With DFT (r2SCAN), we obtain for the NiHf6Sb2 (10-10) surface in P-62m (Hf termination above Sb) a surface energy of 1.74 J/m².
Calculations on the (110) surface of Heusler LuPd2In in Fm-3m (ending in LuPd2In over LuPd2In) with DFT (r2SCAN) yield a surface energy of 1.19 J/m².
With DFT (r2SCAN), we obtain for the Zr3MgN (1 1 0) surface in Pm-3m (a half layer of Zr termination above MgZrN) a surface energy of 2.05 J/m².
With DFT (r2SCAN), we obtain for the Zn5La (10-11) surface in P6/mmm (a half layer of Zn termination above Zn and LaZn2) a surface energy of 1.21 J/m².
Calculations on the NbInBa4O8 (1 1 1) surface in Cmmm (O termination above 2 Ba) with DFT (r2SCAN) yield a surface energy of 0.87 J/m².
Calculations on the Ga3Pd2Y (0001) surface in P6/mmm (a half layer of Ga termination above YPd2) with DFT (r2SCAN) yield a surface energy of 1.67 J/m².
Calculations on the AlGaPt4Sc2 (10-10) surface in P-3m1 (a half layer of GaAl termination above ScPt2) with DFT (r2SCAN) yield a surface energy of 1.71 J/m².
Calculations on the Co4Si (1 2 1) surface in I4/m (Co4Si termination above Co4Si) with DFT (r2SCAN) yield a surface energy of 1.93 J/m².
With DFT (r2SCAN), we obtain for the Cu2CeGe2 (0 0 1) surface in I4/mmm (a half layer of Ce termination above Ge) a surface energy of 1.48 J/m².
With r2SCAN+rVV10, we obtain for the SrBa2As4 (0 1 0) surface in Fdd2 (BaAs termination above SrAs2) a surface energy of 0.58 J/m².
Calculations on the (001) surface of sillimanite (Al2SiO5) in Pnma (ending in AlSiO2 over 2 O) with DFT (r2SCAN) yield a surface energy of 1.62 J/m².
Calculations on the (100) surface of SrTm2O4 in Pnma (ending in half a plane of Sr over O, O, Tm2O, O, O, Tm2O, O, O, 2 Sr and O) with DFT (r2SCAN) yield a surface energy of 1.28 J/m².
With r2SCAN+U, we obtain for the Fe3CaO5 (0 0 1) surface in Cmcm (a half layer of Fe termination above O) a surface energy of 1.45 J/m².
Calculations on the monoclinic MoY2O6 (1 0 0) surface (O termination above O and Y) with DFT (r2SCAN) yield a surface energy of 1.06 J/m².
Calculations on the VSnSr2O6 (0 1 0) surface in P21/c (O termination above O and Sr2SnVO2) with r2SCAN+U yield a surface energy of 1.25 J/m².
With DFT (r2SCAN), we obtain for the IrMoTa6 (0 0 1) surface in I4/mmm (a half layer of MoIr termination above 2 Ta) a surface energy of 3.23 J/m².